First-principles data

Ti4ZnInN2 in P-6m2, -1% uniaxial strain along [1-100]; hybrid DFT (HSE06); average DOS within approximately ±0.2 eV of the Fermi level 0.338 states/eV per atom; strain energy 1.262 meV atom⁻¹; σ (uniaxial, tension positive) -2.672 GPa
VWGe2Si2 in C2/m; DFT (PBEsol); average DOS within approximately ±0.2 eV of the Fermi level 0.352 states/eV per atom; G_Hill 152.8 GPa; VRH-averaged elastic modulus E 361.0 GPa; intraband plasma frequency ωp (isotropic average) 3.706 eV; product of resistivity and electron mean free path, averaged over directions 16.92 10⁻¹⁶ Ω m²; Voigt-Reuss-Hill Poisson ratio ν_VRH 0.181
HfNbPd4 in Pmmm; DFT-LDA; average DOS within approximately ±0.2 eV of the Fermi level 0.475 states/eV per atom
HfTiCN in R3m, at 7.5 GPa; DFT (PBEsol); average DOS within approximately ±0.2 eV of the Fermi level 0.288 states/eV per atom; mean carrier speed at the Fermi energy 6.925 10⁵ m/s
NbSi2 in Cmcm, -1.2% biaxial strain in the (001) plane; rVV10; average DOS within approximately ±0.2 eV of the Fermi level 0.439 states/eV per atom; strain energy 3.829 meV atom⁻¹; mean in-plane normal stress in the tension-positive convention -3.216 GPa
Nb2PdSi2 in Immm; hybrid DFT (HSE06); average DOS within approximately ±0.2 eV of the Fermi level 0.229 states/eV per atom
La2YSn in P4/mmm; hybrid DFT (HSE06); average DOS within approximately ±0.2 eV of the Fermi level 0.953 states/eV per atom; mean carrier speed at the Fermi energy 3.549 10⁵ m/s; G_Hill 28.51 GPa; VRH-averaged elastic modulus E 70.81 GPa; elastic modulus C11 77.13 GPa; elastic modulus C12 22.15 GPa
Si3Al5 in Cmmm; WC (remark: doubtful); average DOS within approximately ±0.2 eV of the Fermi level 0.380 states/eV per atom